Q: What does r²SCAN give for Hf2Nb4Ge6Sb5Te [P4mm]?
A: The net spin moment is 0.00 μB per atom.

Q: What does r2SCAN+U give for NiTi11O24 [P2]?
A: The net spin moment is 0.00 μB per atom.

Q: What does r2SCAN+U give for sarcopside iron(II) phosphate [P2_1/c] (remark: the magnetic order is undecided)?
A: The net spin moment is 0.31 μB per atom.

Q: What does r2SCAN+rVV10 give for Li8Cd4InSn2SbTe16 [P-4]?
A: The net spin moment is 0.00 μB per atom.

Task: estimate the r2SCAN+rVV10 result for Cs2K2Sr2Ti3Ta2O14F2 [Fmm2].
Answer: net spin moment 0.00 μB per atom

Task: estimate the r2SCANh result for Y11Ga20VO48 [C2] (remark: the magnetic order is undecided).
Answer: net spin moment 0.03 μB per atom

Task: estimate the r2SCAN+U result for Ti3SnO8 [Pmma].
Answer: net spin moment 0.00 μB per atom

Task: estimate the r²SCAN result for KPtGa6 [P4/mmm].
Answer: net spin moment 0.00 μB per atom